| crystal | case | method | remark | a_iso(¹⁷O) [MHz] | axial component of the ¹⁷O hyperfine tensor, (A∥ − A_iso)/2 [MHz] |
|---|---|---|---|---|---|
| low quartz (silica) | interstitial silicon, charge +3, spin 1/2, about C1 symmetry, nucleus: O with 2 Si at 1.58 to 1.67 Å, 1.58 Å from the atom with the most spin | r2SCAN on HSE06 geometries | this charge is never the stable one; in a test radical the isotropic part was over 25% off the all-electron value | -77.0 | -9.03 |